Within r²SCAN+rVV10, the etch step (*Ge)2(*GeF)SiF + HF(g) → (*Ge)2SiF2 + *GeHF (HF breaking the Si-Ge dimer bond; Ge in place of three of the site's Si neighbours) on Si(100)(2×1)-F, one F atop each dimer atom (periodic surface cell, 1.18 nm² in area) (remark: this method missed its lab check on barriers) is found to have an intrinsic barrier from the adsorbed state of 1.38 eV, an energy of the transition state relative to the isolated reactants of 0.89 eV and an activation barrier in the reverse direction of 2.57 eV.
The etch step (*O)SiF3 + CHF3(g) → *OCHF2 + SiF4(g) (CHF3 breaking the last Si-O back bond; once the site has reacted with 2 HF) on (101)-oriented SiO2 in the alpha-cristobalite phase with 4.9 surface F atoms per nm² (simulation box with 1.63 nm² in-plane area) was studied in RPBE//r²SCAN+rVV10 (remark: r2SCAN+rVV10 missed its lab check on barriers), where its ΔE‡ relative to the adsorbed reactants equals 3.13 eV, its E(TS) − E(separated reactants) equals 3.28 eV, its reverse activation barrier with respect to the adsorbed final state equals 3.22 eV and its overall barrier height (greatest energy of any state above any preceding one, desorption steps included) equals 3.28 eV.